AuIr2Zr [No. 123], -1% uniaxial strain along [001] by DFT (r2SCAN) => lattice constant a 4.109 Å, lattice constant c 3.830 Å, density 17.28 g/cm³, mean distance to the nearest neighbour 2.808 Å, shortest distance from Ir to its first shell of neighbours 2.808 Å, longest distance from Ir to its first shell of neighbours 2.905 Å
Na2CaSiSe4 [I-42m] by hybrid DFT (HSE06) => theoretical smallest direct gap 3.477 eV
Ag2CoS4Sn [No. 82], -0.5% biaxial strain in the (001) plane by r2SCAN+rVV10 => theoretical band gap 0.98 eV
Pt4Se8Te2V [No. 156] by rVV10 => density of states within about 0.4 eV of the Fermi level 0.420 states/eV per atom, spin polarisation near the Fermi level 36.26 %, shear modulus (Hill average) 24.82 GPa, Young's modulus (Hill average) 63.94 GPa, elastic constant C11 130.3 GPa, elastic constant C12 51.88 GPa